Simulation summary

AM05 predicts that Ca2Mg3Cu [R-3m, #166] (remark: without LO-TO splitting) has a highest Γ-point phonon frequency of 331 1/cm.
PET-MAD-S 1.6 (machine-learned potential) gives Hg3ZnS2Te2 [Pmm2] a modulus of rigidity (Hill average) of 16.52 GPa, a modulus of elasticity (Hill average) of 44.54 GPa, a Poisson's ratio ν_H in the Hill approximation of 0.348, a polycrystalline longitudinal sound velocity of 3.153 km/s, a transverse elastic wave velocity in the polycrystal of 1.523 km/s and a Debye temperature Θ_D from the average sound velocity of 166.4 K.
r²SCAN predicts that MgRh2Al [Fm-3m, #225] has an elastic constant C44 of 99.85 GPa, a Poisson's ratio ν_H in the Hill approximation of 0.259, a polycrystalline longitudinal sound velocity of 6.302 km/s, a transverse elastic wave velocity in the polycrystal of 3.593 km/s and a Debye temperature Θ_D from the average sound velocity of 496.0 K.
r²SCAN gives Lu2InGaN4 [Amm2] a formation energy of -0.97 eV atom⁻¹.
AM05 predicts that HfTi4NbN6 [P4/mmm, #123] has an electronic density of states near the Fermi level (within about 0.4 eV) of 0.428 states/eV per atom.
PET-OMAD-S (machine-learned potential) gives scandium arsenate (ScAsO4) [Cmmm, #65] (remark: without LO-TO splitting) a highest Γ-point phonon frequency of 778 1/cm.
SevenNet-0 (machine-learned potential) gives Ta6O [C2/m, #12] ((001)-plane biaxial strain: -1.2%) an elastic strain energy of 2.206 meV per atom and a mean in-plane stress (negative in compression) of -1.838 GPa.
SCAN predicts that Sr2HfAlO6 [Fm-3m, #225] has an electronic density of states near the Fermi level (within about 0.2 eV) of 0.454 states/eV per atom.
HSE predicts that LaWF6 [Fm-3m, #225] (remark: doubtful: the result may have an error that comes from the set-up or the analysis) has a frequency of the lowest Γ-point optical mode (negative values denote imaginary frequencies) of -1494 1/cm.
r2SCAN+D3(BJ) gives Ag5H4F [R-3m, #166] a formation energy of -0.01 eV atom⁻¹.
LDA predicts that MnIrCu2 [I4/mmm] has an electronic density of states near the Fermi level (within about 0.2 eV) of 0.869 states/eV per atom, an avg. Fermi velocity v_F of 2.913 10⁵ m/s, a degree of spin polarisation around E_F of 34.36 % and a maximum spin magnetic moment on a single atom of 3.199 μ_B.
GGA-PBEsol gives Zr3MoRh2 [P4/mmm, #123] a bulk resistivity at room temperature of 24.8 micro-ohm cm.